Calculated properties

Hf2RuSi2 [P4/mbm], neutral silicon self-interstitial, calculated in a cell of 30 atoms; r²SCAN; near-Fermi-level density of states (DOS, window half-width ≈ 0.4 eV) 0.359 states/eV per atom
Ga4TeS3 [Cm], sheet, 2 layers; rVV10 (remark: doubtful); ionization potential (IP) 4.97 eV